First-principles data

KNa2Sb (Fm-3m) was studied in rev-vdW-DF2 (remark: doubtful: it includes the strain energy of another functional's geometry), where its ΔH_f equals -0.46 eV/atom. Cs5CuSb2 (R-3m) was studied in PBEsol, where its average volume per atom equals 42.3 Å³/atom. Within PET-OMat-S (machine-learned potential), CaY5Ag3 (Amm2) is found to have an average volume per atom of 27.9 Å³/atom. A substitutional Zn impurity at the Si site (Zn_Si) (site 2 of 2) in 4H-SiC (1 in 16) was studied in HSE06 (remark: doubtful: it includes the strain energy of another functional's geometry), where its substitutional energy equals 5.08 eV. A neutral Ti-on-Ge antisite defect (Ti_Ge) in TiNa2GeO5 (P4/nmm, no. 129) (36-atom cell) was studied in B1WC, where its computed widest band gap in the vicinity of the Fermi level equals 5.087 eV and its computed energy separation between the highest filled and lowest empty states equals 5.087 eV. MoVNbSi (Ama2, no. 40) was studied in optB88-vdW (remark: doubtful: it includes the strain energy of another functional's geometry), where its ΔH_f equals -0.33 eV/atom. Ga3Cu3TiHf2 (Amm2, no. 38) was studied in HSE06, where its D(E) averaged from about 0.4 eV below to about 0.4 eV above E_F equals 0.264 states/eV per atom and its energy of mixing ΔE_mix (reference states: HfCuGa and TiCuGa, both in space group P-62m) equals 4.067 meV per atom. A substitutional In impurity at the Ag site (In_Ag) in AgNiRu2 (Cmmm, no. 65) (1 in 9) was studied in PBEsol, where its substitutional energy equals -0.62 eV.